Computed values

[LAK on r2SCAN geometries] MgZnO2 (Pmc21) with Si on 3.12% of the Mg sites (6.6×10²⁰ cm⁻³), ordered alloy, periodic array of neutral dopants, at the undoped r2SCAN lattice, no spin-orbit coupling (remark: the same calculation in HSE06 missed its lab check): electron Drude effective mass = 0.505 m_e, unscreened plasma frequency = 1.90 eV
[HSE06 on r2SCAN geometries] zinc-blende SiC (3C, F-43m) with 3.12% S substitution on the C sublattice (1.5×10²¹ dopants/cm³), regularly spaced neutral dopants, constrained to the pristine r2SCAN cell, no SO coupling (remark: this method missed its lab check; the mass is rough, as the band is strongly mixed): electron Drude effective mass = 0.386 m_e, unscreened plasma frequency = 3.29 eV
[LAK on r2SCAN geometries] diamond (Fd-3m) with 3.12% of the C atoms replaced by As (5.5×10²¹ cm⁻³), regularly spaced neutral dopants, constrained to the pristine r2SCAN cell, no SO coupling (remark: the same calculation in HSE06 missed its lab check): electron Drude effective mass = 0.487 m_e, unscreened plasma frequency = 3.96 eV